compound; space group; case; functional; remark; shortest distance from Tl to its first shell of neighbours [Å]; longest distance from Tl to its first shell of neighbours [Å]
Tl2HSBr; P2_1/m, No. 11; -; r²SCAN; -; 3.092; 3.697
TlPF6; R-3m; +1.6% biaxial strain in the (0001) plane, other dimensions held; r²SCAN; doubtful: two programs disagree under PBEsol; 3.049; 3.062
KTlTeSe4; Cm; -; r²SCAN; -; 3.300; 3.905